r2SCAN ΔSCF on r2SCAN+rVV10 geometries predicts that a Sb atom (in C2H6O2Sb; bonded to 2 O, and to O of the surface) of the adsorbed product of the step O-Sb(OEt)2* + H2O → O-Sb(OH)(OEt)* + EtOH (earlier: Sb(OEt)3 binds at O-H and loses OEt as EtOH) on (101) surface of α-cristobalite SiO2 with a single-silanol density of 4.9 nm⁻² (θ = 0.61 nm⁻²) (remark: not checked against measurements; the product may have lower forms; less sure, as electrons probably drifted into a level that the hole pulls down) has a core-level Sb 3d5/2 binding-energy shift (relative to Sb bonded to 3 O in gaseous Sb(OEt)3) of 0.92 eV and a final-state (screening) part of the Sb 3d5/2 shift (relative to Sb bonded to 3 O in gaseous Sb(OEt)3) of -0.42 eV.